{"formula": "Tl4ZnHgSn2S8", "sg": "P2", "xc": "DFT-PBEsol", "hole mass (harmonic mean over directions) [m_e]": 0.972, "energy of mixing from Tl2HgSnS4 and Tl2ZnSnS4 in the C2 structure [meV/atom]": 10.10}
{"formula": "trigonal LaRh2O6 (lanthanum rhodium oxide)", "sg": "P-31m", "xc": "hybrid DFT (HSE06)", "magnetic moment [μB/atom]": 0.33}
{"formula": "triclinic La2SrP2N6", "sg": "P-1", "xc": "SG4", "computed widest gap near the Fermi level [eV]": 2.201, "computed gap between filled and empty levels [eV]": 2.201}
{"formula": "rhombohedral CoPtGe4 (cobalt platinum germanide)", "sg": "R-3m", "case": "Ni replacing Pt, sublattice concentration 1/4", "xc": "r²SCAN+rVV10", "density of states within about 0.4 eV of the Fermi level [states/eV per atom]": 0.290}
{"formula": "RbNa2Bi", "sg": "Fm-3m", "case": "(110) surface, 16.9 Å film", "xc": "hybrid DFT (HSE06)", "computed smallest direct gap [eV]": 0.320}
{"formula": "bct indium", "case": "Ga on a lattice site, sublattice concentration 1/32", "xc": "DFT (r2SCAN)", "substitution energy [eV]": 0.26}
{"formula": "orthorhombic HfTa2WSi2 (hafnium tantalum tungsten silicide)", "sg": "Fmm2", "xc": "AM05", "density of states within about 0.4 eV of the Fermi level [states/eV per atom]": 0.614}
{"formula": "triclinic GeBiTe3", "sg": "P-1", "case": "Ga replacing Ge, sublattice concentration 1/6", "xc": "GAM", "remark": "doubtful: it includes the strain energy of another functional's geometry", "substitution energy [eV]": -1.13}